Compound  Functional  Result
CH3C(C)(CH3)NH2 adsorbed on Ir(111)  rev-vdW-DF2  shortest bond from adsorbate C to surface Ir 1.98 Å; shortest bond from adsorbate N to surface Ir 2.16 Å; longest C-C bond length within the adsorbate 1.53 Å; C-N bond length within the adsorbate 1.52 Å
cyclo[CH2CH2CH2CH2CH2CH2CH2CH] adsorbed on Al/Ir-terminated IrAl(110)  rev-vdW-DF2  shortest bond from adsorbate C to surface Ir 2.22 Å; longest C-C bond length within the adsorbate 1.55 Å; C-H bond length within the adsorbate 1.15 Å